{"compound": "Mn2FeGa", "system": "(110) film, ≈8-Å-thick layer", "method": "r²SCAN", "net magnetization [μ_B/atom]": 2.17}
{"compound": "tetragonal Na2SrCoO4 (100) surface", "space_group": "I-4", "system": "11.4 Å thick", "method": "GGA-PBEsol", "net magnetization [μ_B/atom]": 0.38}
{"compound": "tetragonal MgLa3Ce3Sn", "space_group": "P-4m2", "method": "DFT-LDA", "net magnetization [μ_B/atom]": 0.23}
{"compound": "HfZr3Co4Ni4In4", "space_group": "P-43m", "method": "BEEF-vdW", "net magnetization [μ_B/atom]": 0.28}
{"compound": "tetragonal RbKTlFeO4", "space_group": "I-4", "method": "rSCAN", "remark": "not the ground state", "net magnetization [μ_B/atom]": 0.62}
{"compound": "trigonal InMnGaF6 (11-20) surface", "space_group": "P312", "system": "5.4 Å thick", "method": "GGA-PBEsol", "net magnetization [μ_B/atom]": 0.56}
{"compound": "tetragonal EuFe2Si2 (101) surface", "space_group": "I4/mmm", "system": "10.9 Å thick", "method": "GGA-PBEsol", "net magnetization [μ_B/atom]": 1.66}
{"compound": "VPd2NiGe2", "space_group": "P21/m", "system": "(001) surface, 21.6 Å film", "method": "r²SCAN", "remark": "doubtful", "net magnetization [μ_B/atom]": 0.15}
{"compound": "BaNbRhO6", "space_group": "P312", "method": "DFT-LDA", "net magnetization [μ_B/atom]": 0.22}
{"compound": "tetragonal RuNi8 (101) surface", "space_group": "I4/mmm", "system": "12.7 Å thick", "method": "HSEsol", "net magnetization [μ_B/atom]": 0.99}
{"compound": "MgIr2Sn2", "system": "(10-10) film, film thickness ~12 Å, plane indexed on the ordered lattice, Co replacing the outermost Ir atoms", "method": "GGA-PBEsol", "net magnetization [μ_B/atom]": 0.12}
{"compound": "cubic TaMnCo2", "space_group": "Fm-3m", "method": "r²SCAN", "net magnetization [μ_B/atom]": 1.50}
{"compound": "trigonal Co2Ag", "space_group": "P-3m1", "method": "GGA-PBEsol", "net magnetization [μ_B/atom]": 1.09}
{"compound": "hexagonal IrCo (11-20) surface", "space_group": "P-6m2", "system": "5.3 Å thick", "method": "PBEsol+SOC", "net magnetization [μ_B/atom]": 1.09}
{"compound": "orthorhombic IrCoNiAl3 (010) surface", "space_group": "Amm2", "system": "8.2 Å thick", "method": "v2-sregTM", "net magnetization [μ_B/atom]": 0.13}
{"compound": "La2CrFeB8", "space_group": "Amm2", "method": "TM", "net magnetization [μ_B/atom]": 0.16}
{"compound": "monoclinic CuNiV2O7", "space_group": "Cc", "method": "HSEsol", "net magnetization [μ_B/atom]": 0.27}
{"compound": "RhCo2Pt", "space_group": "I-4m2", "method": "r²SCAN+rVV10", "net magnetization [μ_B/atom]": 1.32}
{"compound": "BaAgCrTe3", "space_group": "P21/m", "method": "vdW-DF2", "net magnetization [μ_B/atom]": 0.50}
{"compound": "monoclinic FeCo4Pd3", "space_group": "Pm", "method": "BEEF-vdW", "net magnetization [μ_B/atom]": 1.37}
{"compound": "monoclinic CrRu2 (001) surface", "space_group": "C2/m", "system": "12.0 Å thick", "method": "BEEF-vdW", "net magnetization [μ_B/atom]": 0.28}
{"compound": "SrCuCrAs2", "space_group": "I-4m2", "system": "(100) surface, 6.0 Å film", "method": "WC", "net magnetization [μ_B/atom]": 0.56}
{"compound": "cubic MnRh2Ga", "space_group": "Fm-3m", "method": "N12", "net magnetization [μ_B/atom]": 1.02}
{"compound": "Mn", "space_group": "Pm-3n", "system": "(111) surface, 6.6 Å film", "method": "SCAN+rVV10", "remark": "doubtful", "net magnetization [μ_B/atom]": 0.58}